DFT results

PBE+D3 predicts that Ga4Al3As6P (space group I-4m2) has a ΔEf of -0.45 eV per atom.
DFT (PBE) predicts that L12 LaPd3 (space group Pm-3m) (remark: doubtful) has an electronic density of states near the Fermi level (within about 0.2 eV) of 0.259 states/eV per atom and a ⟨vF⟩ of 7.218 10⁵ m/s.